ZrNBr, sheet, +2% biaxial strain in its plane by DFT-LDA => ionization potential 6.69 eV
SnO, 2D sheet, under an in-plane biaxial strain of +1% by GGA-PBE => ionization potential 5.24 eV
CuCl, 2D sheet by DFT-LDA => ionization potential 6.03 eV
GeTe, 2D sheet by PW91 => ionization potential 4.37 eV
Bi2S3, sheet, +6% uniaxial strain along a shortest lattice vector by HSE06@PBE => ionization potential 6.81 eV
BiGe2SbS5, 2D sheet by r²SCAN (remark: doubtful) => ionization potential 5.67 eV
SnHgSeTe, 2D sheet, under an in-plane biaxial strain of +2.25% by DFT-LDA (remark: doubtful) => ionization potential 5.01 eV
HfSn3Se6S2, 2D sheet, under an in-plane biaxial strain of -1.5% by GGA-PBE => ionization potential 5.79 eV
ZrSSe, 2D sheet by GGA-PBE => ionization potential 5.84 eV
GeBiSbTe4, 2D sheet by GGA-PBEsol (remark: doubtful) => ionization potential 5.15 eV
PbSb2Te4, 2D sheet by DFT-LDA => ionization potential 5.24 eV
Si2AsP, 2D sheet, under an in-plane biaxial strain of +4% by DFT-LDA (remark: doubtful) => ionization potential 5.82 eV
PbSnCl4, 2D sheet by SCAN => ionization potential 7.14 eV
In3GaSe3S, 2D sheet, under an in-plane biaxial strain of +1.2% by GGA-PBE => ionization potential 5.94 eV
SnSe, 2D sheet by HSEsol (remark: doubtful) => ionization potential 5.90 eV
HfSnS4, sheet, +4.5% uniaxial strain along a shortest lattice vector by DFT-LDA => ionization potential 6.72 eV
GeSb2Te4, 2D sheet, under an in-plane biaxial strain of +2% by HSE (remark: doubtful) => ionization potential 4.88 eV
SbAsN2, 2D sheet by revPBE => ionization potential 4.71 eV
HfPtS4, 2D sheet, under an in-plane biaxial strain of +1.5% by RPBE => ionization potential 6.27 eV
ZrS2, 2D sheet by GGA-PBEsol => ionization potential 6.37 eV
InSbSeTe2, sheet, +6% biaxial strain in its plane by GGA-PBE (remark: doubtful) => ionization potential 5.63 eV
SnI2, 2D sheet by HSE => ionization potential 6.51 eV
HgGeBr5Cl, 2D sheet by HSE06@PBE (remark: doubtful) => ionization potential 7.61 eV
PtS2, 2D sheet by WC => ionization potential 6.48 eV